Simulation summary

| Formula | System | Method | Remark | Atomic s spin population ρs in the PAW sphere [electrons] |
|---|---|---|---|---|
| amorphous InGaZnO4 of low density (5.24 g/cm³) | H atom (neighbours Zn at 1.64 Å (which has 2 O), Zn at 1.71 Å (3 O); nearest O at 2.79 and 3.03 Å) at an O vacancy holding one H (charge 0; as H on metal; the missing O was bonded to 2 Ga and 1 Zn; nearest metals Zn at 1.6 Å, Ga at 1.9 Å, Ga at 2.7 Å, Zn at 2.8 Å and Zn at 3.6 Å) | r²SCAN | a learned potential made the glass; this form is never the stable one in HSE06 | 0.020 |